First-principles data

r2SCAN ΔSCF on r2SCAN+rVV10 geometries predicts that a surface Zr atom (bonded to 6 O, and to O of the adsorbate; 1.3 Å below the adsorbate-free surface's top heavy atom; one of 2 alike) beside reacted HCOOH (split into CHO2 (on Zr) and H (on O)) on clean monoclinic ZrO2(-111) surface (adsorbed at an areal density of 0.75/nm²) (remark: its lab check passed, but had no case like this; other products may be lower; less sure for a transition metal in a compound) has a Zr 3d5/2 relative binding energy (substrate line set to zero) of 0.08 eV, an initial-state Zr 3d5/2 chemical shift referenced to the substrate signal of -0.02 eV and a Zr 3d5/2 final-state shift vs. the substrate line of 0.10 eV.